Within ωB97X-D3(BJ), gaseous Al(iPr)2⁻ (singlet, anion of: diisopropylaluminium) is found to have a zero-point energy of 4.998 eV.
gaseous AlMe2(PH3) (name: dimethyl(phosphine)aluminium) was studied in ωB97X-D3(BJ), where its zero-point energy equals 2.670 eV.
gaseous NbI5⁻ (doublet, anion of: niobium pentaiodide) was studied in ωB97X-D3(BJ), where its zero-point energy equals 0.090 eV, its lowest harmonic wavenumber equals 19 cm-1 and its highest harmonic wavenumber equals 263 cm-1.
gaseous BMe2(OSiH3) (name: dimethyl(siloxy)borane) was studied in ωB97X-D3(BJ), where its zero-point energy equals 2.942 eV.
Within ωB97X-D3(BJ), gaseous CH2Ph⁺ (singlet, cation of: benzyl radical) is found to have a zero-point energy of 3.221 eV.
gaseous GeH2(NMe3)⁻ (doublet, in loosely held pieces, anion of: dihydrido(trimethylamine)germanium) was studied in ωB97X-D3(BJ), where its zero-point energy equals 3.599 eV.
Within ωB97X-D3(BJ), gaseous Ga(NMe2)3 (name: tris(dimethylamido)gallium) is found to have a zero-point energy of 6.732 eV.
gaseous AsOI2⁻ (singlet, anion of: diiodooxoarsenic) was studied in ωB97X-D3(BJ), where its zero-point energy equals 0.113 eV.
gaseous VCl3(NCO) (name: trichloro(isocyanato)vanadium) was studied in ωB97X-D3(BJ), where its zero-point energy equals 0.482 eV, its lowest harmonic wavenumber equals 30 cm-1 and its highest harmonic wavenumber equals 2316 cm-1.
gaseous Zn(tBu)2 (name: bis(tert-butyl)zinc) was studied in ωB97X-D3(BJ), where its zero-point energy equals 6.586 eV.
gaseous SiMe(OEt)2 (name: diethoxo(methyl)silicon) was studied in ωB97X-D3(BJ), where its zero-point energy equals 4.891 eV.
Within ωB97X-D3(BJ), gaseous AlMe2(AsH3) (name: (arsine)dimethylaluminium) is found to have a zero-point energy of 2.600 eV.
gaseous [(AlI3)2]⁺ (doublet, rearranged, cation of: aluminium triiodide dimer) was studied in ωB97X-D3(BJ), where its zero-point energy equals 0.197 eV, its lowest harmonic wavenumber equals 32 cm-1 and its highest harmonic wavenumber equals 477 cm-1.
Within ωB97X-D3(BJ), gaseous WO2(OEt)2⁺ (doublet, cation of: diethoxodioxotungsten) is found to have a zero-point energy of 4.015 eV.
gaseous ClNO⁻ (doublet, in loosely held pieces, anion of: nitrosyl chloride) was studied in ωB97X-D3(BJ), where its zero-point energy equals 0.139 eV.
Within ωB97X-D3(BJ), gaseous GaH2I⁺ (doublet, cation of: dihydridoiodogallium) is found to have a zero-point energy of 0.378 eV.
Within ωB97X-D3(BJ), gaseous Te(NMe2)(OH) (name: (dimethylamido)(hydroxo)tellurium) is found to have a zero-point energy of 2.628 eV.
gaseous Ni(CO)4 (name: tetracarbonylnickel) was studied in ωB97X-D3(BJ), where its zero-point energy equals 0.867 eV.
gaseous HfMe(OMe) (name: methoxo(methyl)hafnium) was studied in ωB97X-D3(BJ), where its zero-point energy equals 2.028 eV.
Within ωB97X-D3(BJ), gaseous In(CH2tBu)Cl2 (name: dichloro(neopentyl)indium) is found to have a zero-point energy of 4.149 eV.
Within ωB97X-D3(BJ), gaseous YCl3(C2H4)⁺ (doublet, in loosely held pieces, cation of: trichloro(ethylene)yttrium) (remark: DFT may falsely share the charge between the ion's pieces) is found to have a zero-point energy of 1.525 eV.
Within ωB97X-D3(BJ), gaseous In(NH2)3 (name: triamidoindium) is found to have a zero-point energy of 2.036 eV.
Within ωB97X-D3(BJ), gaseous ZrF4(NCMe) (name: (acetonitrile)tetrafluorozirconium) is found to have a zero-point energy of 1.512 eV.
Within ωB97X-D3(BJ), gaseous Ir(acac)2⁻ (singlet, anion of: bis(acetylacetonato)iridium) is found to have a zero-point energy of 6.171 eV.
Within ωB97X-D3(BJ), gaseous TeCl4⁺ (doublet, cation of: tellurium tetrachloride) is found to have a zero-point energy of 0.130 eV, a lowest harmonic wavenumber of 86 cm-1 and a highest harmonic wavenumber of 443 cm-1.
gaseous In(hmds) (name: (bis(trimethylsilyl)amido)indium) was studied in ωB97X-D3(BJ), where its zero-point energy equals 6.241 eV.
Within ωB97X-D3(BJ), gaseous Ru(OMe) (name: methoxoruthenium) is found to have a zero-point energy of 1.103 eV, a lowest harmonic wavenumber of 28 cm-1 and a highest harmonic wavenumber of 3070 cm-1.
Within ωB97X-D3(BJ), gaseous InCl(NEtMe) (name: chloro(ethylmethylamido)indium) is found to have a zero-point energy of 2.963 eV.
Within ωB97X-D3(BJ), gaseous TaO2Cl (name: chlorodioxotantalum) is found to have a zero-point energy of 0.189 eV.
Within ωB97X-D3(BJ), gaseous PO2 (name: phosphorus dioxide) is found to have a zero-point energy of 0.180 eV.
gaseous NiOBr⁻ (triplet, anion of: bromooxonickel) was studied in ωB97X-D3(BJ), where its zero-point energy equals 0.086 eV.
Within ωB97X-D3(BJ), gaseous TaCl5(CO)⁻ (doublet, anion of: carbonylpentachlorotantalum) is found to have a zero-point energy of 0.370 eV, a lowest harmonic wavenumber of 56 cm-1 and a highest harmonic wavenumber of 2140 cm-1.